Calculated properties

[GGA-PBE] cubic MgPb3S4 (space group Pm-3m, #221): DOS within ~0.4 eV of EF = 0.028 states/eV per atom
[GGA-PBEsol] Cu, pressurized to 8 GPa: DOS within ~0.2 eV of EF = 0.291 states/eV per atom, average electron speed at the Fermi level = 11.00 10⁵ m/s, ħω_p (directional average) = 9.264 eV, ⟨ρλ⟩ (orientational average) = 6.337 10⁻¹⁶ Ω m² [experimental value: Cu (Fm-3m) at ambient pressure: plasma energy 9.3 eV (optical constants)]
[PW91] CaF2-type PtGa2: DOS within ~0.2 eV of EF = 0.440 states/eV per atom, average electron speed at the Fermi level = 9.312 10⁵ m/s
[GGA-PBE] Ti2AlC MAX phase: DOS within ~0.2 eV of EF = 0.353 states/eV per atom